Simulation summary

- Pb3Cd3S5Se (P1): mTASK computed largest energy gap near the Fermi level 1.798 eV, computed electronic gap between occupied and empty levels 1.798 eV
- Pt2Mg3 (C2/m): DFT (r2SCAN) V/N 18.4 Å³/atom
- Hg6S5Te (C2), As substituting for S (site 3 of 3), 1 in 15: DFT (LDA) computed largest energy gap near the Fermi level 0.738 eV, computed electronic gap between occupied and empty levels 0.000 eV
- (001)-oriented NbRu6Al5 surface (Immm), 6.4 Å thin film: MACE-MPA-0 (machine-learned potential) surface formation energy 2.20 J/m^2
- LaAuO (R-3m): DFT (LDA) direction-averaged hole mass mh (harmonic mean) 1.135 m₀
- ordered Cs0.5K0.25Rb0.25CaBi (I4mm): DFT (LDA) transverse acoustic velocity vT in polycrystalline form 1.375 km s⁻¹, Debye temperature from elastic wave velocities 133.1 K
- Pt9Pd2Sb (P4/mmm): DFT (r2SCAN) density of states N(E) averaged over approximately EF ± 0.4 eV 1.135 states/eV per atom
- VW4O12 (I4/mmm), neutral V-on-W antisite, 34-atom cell: DFT (r2SCAN) mean outward relaxation of the nearest neighbours around the defect 0.019 Å, largest host-atom relaxation distance 0.178 Å
- RuPS (P21/c), (001) surface, 10.8 Å film: PET-OMAD-S (machine-learned potential) surface formation energy 1.01 J/m^2
- IrNiGe2Si2 (R-3m), neutral Si-on-Ir antisite, 24-atom cell: hybrid DFT (HSE06) density of states N(E) averaged over approximately EF ± 0.4 eV 0.262 states/eV per atom
- (0001)-oriented La2Pd6Al surface (R-3m), 17.4 Å thin film: vdW-DF-C09 density of states N(E) averaged over approximately EF ± 0.2 eV 0.319 states/eV per atom
- V3B2 (P4/mbm), Ag_V defect (6-fold site), substituted fraction x = 1/18: hybrid DFT (HSE06) density of states N(E) averaged over approximately EF ± 0.4 eV 0.285 states/eV per atom
- TaNb4VN6 (R3), Ti_V defect, substituted fraction x = 1/4: r²SCAN-L density of states N(E) averaged over approximately EF ± 0.4 eV 0.255 states/eV per atom
- Sr2Pt4Zn3In (P-4m2): DFT (r2SCAN) density of states N(E) averaged over approximately EF ± 0.4 eV 0.339 states/eV per atom
- purple plague (AuAl2) (Fm-3m), Ru substituting for Au, 1 in 8: PET-OMat-S (machine-learned potential) substitutional energy 0.02 eV
- MgYPd4Pb2 (C2/m): DFT (PBEsol) V/N 18.5 Å³/atom
- BaAl2Se2Te2 (Cccm), V_Al^{0} defect, supercell of 28 atoms: DFT (PBEsol) total magnetization of the cell 1 μ_B, largest single-site spin moment (m_max) 0.246 μ_B
- (001)-oriented Nb4Au surface (C2/m), 21.7 Å thin film: DFT (r2SCAN) density of states N(E) averaged over approximately EF ± 0.2 eV 0.872 states/eV per atom
- TaMo3Se6Te2 (P3m1), Sb_Mo defect (site 2 of 3), substituted fraction x = 1/9: DFT (PBEsol) (remark: doubtful) total magnetization of the cell 0.000 μ_B
- Nb2MoSi2 (P4/mbm), C_i^{0} defect, supercell of 30 atoms: DFT (LDA) density of states N(E) averaged over approximately EF ± 0.4 eV 0.676 states/eV per atom
- BaLa8Ir4 (P-1), neutral N interstitial, 26-atom cell: HISS density of states N(E) averaged over approximately EF ± 0.4 eV 0.610 states/eV per atom
- WO2Cl2 (tungstyl chloride) (Cc), two-dimensional crystal, layer count 3: rVV10 E_vac − E_VBM 8.03 eV
- HfGe2 (hafnium digermanide), (100) thin film, thickness ≈ 8 Å: DFT (r2SCAN) workfunction 4.64 eV
- TiMo2Ga2 (P4/mbm), (100) surface, 10.0 Å film: hybrid DFT (HSE06) workfunction 4.18 eV